Simulation summary

## YHg2 [P6/mmm]
DFT (PBEsol) results
single-crystal elastic constant C13: 46.08 GPa
single-crystal elastic constant C33: 88.91 GPa
single-crystal elastic constant C44: 29.48 GPa
Poisson's ratio (Hill): 0.300
polycrystalline longitudinal sound velocity: 3.247 km/s
aggregate shear-wave velocity VS: 1.736 km/s

## TiTaB2 [P4/mmm]
DFT (PBEsol) results
single-crystal elastic constant C13: 78.08 GPa
single-crystal elastic constant C33: 519.9 GPa
single-crystal elastic constant C44: 98.97 GPa
free-carrier plasma energy averaged over all directions: 6.326 eV
unscreened plasma energy in the basal plane: 6.319 eV
Drude ħω_p (c-axis component): 6.340 eV

## ordered In0.5Sc0.5N [R3m]
DFT (PBEsol) results
single-crystal elastic constant C13: 90.55 GPa
single-crystal elastic constant C33: 228.1 GPa
single-crystal elastic constant C44: 35.02 GPa
Poisson's ratio (Hill): 0.354
polycrystalline longitudinal sound velocity: 6.201 km/s
aggregate shear-wave velocity VS: 2.946 km/s

## IrF3 [R-3c]
DFT (PBEsol) results
single-crystal elastic constant C13: 57.38 GPa
single-crystal elastic constant C33: 97.70 GPa
single-crystal elastic constant C44: 54.55 GPa
Poisson's ratio (Hill): 0.303
polycrystalline longitudinal sound velocity: 3.477 km/s
aggregate shear-wave velocity VS: 1.849 km/s

## HfTaC2 [P-3m1]
DFT (PBEsol) results
single-crystal elastic constant C13: 118.0 GPa
single-crystal elastic constant C33: 682.8 GPa
single-crystal elastic constant C44: 121.9 GPa
free-carrier plasma energy averaged over all directions: 4.993 eV
unscreened plasma energy in the basal plane: 4.997 eV
Drude ħω_p (c-axis component): 4.985 eV

## TiSiC2 [P-4m2]
DFT (PBEsol) results
single-crystal elastic constant C13: 138.7 GPa
single-crystal elastic constant C33: 301.1 GPa
single-crystal elastic constant C44: 47.06 GPa
Poisson's ratio (Hill): 0.364
polycrystalline longitudinal sound velocity: 8.627 km/s
aggregate shear-wave velocity VS: 3.993 km/s

## NbMo2 [I4/mmm]
r2SCAN meta-GGA results
single-crystal elastic constant C13: 146.4 GPa
single-crystal elastic constant C33: 412.9 GPa
single-crystal elastic constant C44: 83.05 GPa
free-carrier plasma energy averaged over all directions: 7.269 eV
unscreened plasma energy in the basal plane: 7.520 eV
Drude ħω_p (c-axis component): 6.738 eV

## SrAlGeH [P3m1], +2% biaxial strain in the (0001) plane
DFT (PBEsol) results
single-crystal elastic constant C13: 19.59 GPa
single-crystal elastic constant C33: 53.77 GPa
single-crystal elastic constant C44: 41.47 GPa
strain energy per atom: 7.291 meV atom⁻¹
⟨σ∥⟩ (tension positive): 3.034 GPa
Poisson's ratio (Hill): 0.160